Crystal & Symmetry & Functional & Result & measured \\
\hline
ZrMnCo2Ir2Al2 & P-4m2, no. 115 & r2SCAN & J_s 0.53 T; Fermi-level spin polarization 81 % & - \\
Mn3O2F4 & Pmn21 & r2SCAN+U & J_s 1.45 T & - \\
BaLaTi2O6 & P4/mmm, no. 123 & r2SCAN+U & J_s 0.093 T; Fermi-level spin polarization 98 % & - \\
MnFeSb6 & C2/m, no. 12 & r2SCAN+rVV10 & J_s 0.18 T & - \\
V6SnSb & Amm2, no. 38 & r2SCAN & J_s 0.024 T; Fermi-level spin polarization -19 % & - \\
Ni3Ir & Pnma, no. 62 & r2SCAN & J_s 0.67 T; Fermi-level spin polarization -53 % & - \\
FeGa2SnO6 & P1 & r2SCAN+U & J_s 0.44 T & - \\
Tl2CePuSe4 & P2/m & r2SCAN+rVV10 & J_s 0.29 T & - \\
FePd & P4/nmm & r2SCAN & J_s 1.44 T; Fermi-level spin polarization -61 % & FePd (P4/mmm): saturation magnetisation = 1.382 T \\
TiCoPt2 & I4/mmm & r2SCAN & J_s 0.37 T; Fermi-level spin polarization 1 % & - \\
CsCdAmTe3 & Cmcm & r2SCAN+rVV10 & J_s 0.31 T; Fermi-level spin polarization 100 % & - \\
V3Ni12Al & P-6m2 & r2SCAN & J_s 0.098 T; Fermi-level spin polarization 27 % & - \\
La12Ga5Al & Immm & r2SCAN & J_s 0.027 T; Fermi-level spin polarization -4 % & - \\
Sc6ZrIn5 & Immm, no. 71 & r2SCAN & J_s 0.11 T; Fermi-level spin polarization 25 % & - \\
Np3S5 & Pnma & r2SCAN & J_s 0.71 T & - \\
FeNi9Si2 & P4/mmm, no. 123 & r2SCAN & J_s 0.58 T; Fermi-level spin polarization -56 % & - \\